[ωB97X-D3(BJ)] gaseous Cu(MeCp)2, name: bis(methylcyclopentadienyl)copper: distance from the Cu centre to the nearest ligand C atom = 2.053 Å, maximum centre-to-ligand Cu–C distance = 2.918 Å, MeCp-Cu-MeCp angle = 147 degrees